{"formula": "tetragonal La2Ir4AsP3", "sg": "P-4m2", "case": "neutral iridium vacancy (site 3 of 3), supercell size: 30 atoms", "xc": "PBEsol", "density of states within about 0.4 eV of the Fermi level [states/eV per atom]": 0.479}
{"formula": "tetragonal YScAgCu", "sg": "P4mm", "xc": "HSE06", "density of states within about 0.4 eV of the Fermi level [states/eV per atom]": 0.584}
{"formula": "TaC", "sg": "P63/mmc", "case": "neutral C vacancy, 36-atom cell", "xc": "r2SCAN", "density of states within about 0.4 eV of the Fermi level [states/eV per atom]": 0.413}
{"formula": "orthorhombic Ti3AgCu4", "sg": "Pmm2", "case": "neutral copper vacancy (next to 4 Ag, 6 Cu and 2 Ti), supercell size: 32 atoms", "xc": "r2SCAN", "density of states within about 0.4 eV of the Fermi level [states/eV per atom]": 0.788}
{"formula": "Sr3Sn4Sb", "sg": "I4/mcm", "case": "K substituting for Sr (11-fold site), 1 in 12", "xc": "r2SCAN+SOC", "density of states within about 0.4 eV of the Fermi level [states/eV per atom]": 0.475}
{"formula": "orthorhombic Ta4NbWP6", "sg": "Imm2", "case": "neutral niobium on the tantalum site (site 2 of 4), supercell size: 36 atoms", "xc": "HISS", "density of states within about 0.4 eV of the Fermi level [states/eV per atom]": 0.180}
{"formula": "orthorhombic WP2 (tungsten diphosphide)", "sg": "Cmc2_1", "xc": "LDA", "density of states within about 0.4 eV of the Fermi level [states/eV per atom]": 0.183}
{"formula": "rhombohedral MnRuFeGa", "sg": "R3m", "case": "neutral iron on the gallium site, supercell size: 32 atoms", "xc": "PBEsol", "remark": "doubtful", "density of states within about 0.4 eV of the Fermi level [states/eV per atom]": 0.700, "spin polarisation near the Fermi level [%]": 0.59, "net spin moment of the cell [μB]": 4.827, "largest spin moment on one atom [μB]": 2.720}
{"formula": "hexagonal Ti3ZnN", "sg": "P6_3/mmc", "case": "neutral nitrogen on the zinc site, supercell size: 30 atoms", "xc": "r2SCAN+D3(BJ)-ATM", "density of states within about 0.4 eV of the Fermi level [states/eV per atom]": 0.513}
{"formula": "hexagonal TaNbInC", "sg": "P-6m2", "case": "zirconium-on-tantalum substitution, 1 in every 8 substituted", "xc": "r2SCAN+D3(BJ)+SOC", "density of states within about 0.4 eV of the Fermi level [states/eV per atom]": 0.393}
{"formula": "tetragonal TiV5Sn2", "sg": "P-4m2", "case": "neutral tin vacancy, supercell size: 32 atoms", "xc": "HSE06", "density of states within about 0.4 eV of the Fermi level [states/eV per atom]": 0.709}
{"formula": "trigonal PdNiCuIn2", "sg": "P3m1", "case": "silver-on-palladium substitution (next to 4 Cu, 4 In and 3 Ni), 25% Ag doping", "xc": "LDA", "density of states within about 0.4 eV of the Fermi level [states/eV per atom]": 0.470}
{"formula": "monoclinic Ta2WMoN4", "sg": "P2/m", "xc": "r2SCAN+SOC", "density of states within about 0.4 eV of the Fermi level [states/eV per atom]": 0.380}
{"formula": "ZnV2O4", "sg": "I41/amd", "case": "Mg substituting for V, 1 in 8", "xc": "HSE06", "remark": "doubtful: the run may have ended in a false, metastable or unconverged electronic or spin state", "density of states within about 0.4 eV of the Fermi level [states/eV per atom]": 0.124, "spin polarisation near the Fermi level [%]": 51.81}
{"formula": "Sc4RuZnGa2", "sg": "R-3m", "case": "Au substituting for Ru, 1 in 4", "xc": "optB88-vdW", "density of states within about 0.4 eV of the Fermi level [states/eV per atom]": 0.530}
{"formula": "cubic NbIr7", "sg": "Fm-3m", "case": "neutral niobium vacancy, supercell size: 32 atoms", "xc": "r2SCAN", "density of states within about 0.4 eV of the Fermi level [states/eV per atom]": 0.758}
{"formula": "Ni8In2P", "sg": "P4/mmm", "case": "As substituting for P, 1 in 4", "xc": "r2SCAN", "density of states within about 0.4 eV of the Fermi level [states/eV per atom]": 0.800}
{"formula": "trigonal Ta2Mo3CrC6", "sg": "P3m1", "xc": "SCAN+rVV10", "density of states within about 0.4 eV of the Fermi level [states/eV per atom]": 0.423}
{"formula": "tetragonal CaCoSi", "sg": "P4/nmm", "xc": "HSE06", "density of states within about 0.4 eV of the Fermi level [states/eV per atom]": 0.370}
{"formula": "monoclinic Sc2Cu2Si3", "sg": "P2_1/m", "case": "neutral silicon vacancy (6-fold site), supercell size: 28 atoms", "xc": "HSE12s", "density of states within about 0.4 eV of the Fermi level [states/eV per atom]": 0.267}
{"formula": "hexagonal MnCo6P4", "sg": "P-6m2", "case": "nickel-on-cobalt substitution (11-fold site), 8.33% Ni doping", "xc": "HSE06", "density of states within about 0.4 eV of the Fermi level [states/eV per atom]": 0.221, "spin polarisation near the Fermi level [%]": 55.03, "net spin moment of the cell [μB]": 15.06, "largest spin moment on one atom [μB]": 4.215}
{"formula": "LaZr2Ir2", "sg": "I4/mmm", "case": "neutral La-on-Zr antisite, 25-atom cell", "xc": "vdW-DF-C09", "density of states within about 0.4 eV of the Fermi level [states/eV per atom]": 0.767}
{"formula": "tetragonal Fe2RhPd", "sg": "P4/mmm", "xc": "PBEsol", "density of states within about 0.4 eV of the Fermi level [states/eV per atom]": 0.872, "largest spin moment on one atom [μB]": 2.880}
{"formula": "tetragonal TiPtNiZn", "sg": "I-4m2", "case": "tantalum-on-titanium substitution, 1 in every 8 substituted", "xc": "optB88-vdW", "density of states within about 0.4 eV of the Fermi level [states/eV per atom]": 0.728}